Calculated properties

(0001) surface of β-Si3N4 covered with NH2 (6.0 nm⁻²) and NH (6.0 nm⁻²), reaction N-H* + Ta(NtBu)(NEt2)3 → N-Ta(NHtBu)(NEt2)3* (addition across a double bond), A_cell = 1.50 nm² by r²SCAN+rVV10 -> d_H–N (newly formed bond, final state) 1.02 Å, d_Ta–N (newly formed bond, final state) 2.24 Å